First-principles data

According to DFT (LDA), SnHgSeTe (P4/mmm, no. 123) (remark: doubtful: it includes the strain energy of another functional's geometry) has an energy relative to the Amm2 structure of -113.4 meV/atom.

According to LAK, Hf2LaKO6 (Fm-3m, no. 225) (remark: doubtful: it includes the strain energy of another functional's geometry) has an energy relative to the Amm2 structure of 83.70 meV/atom.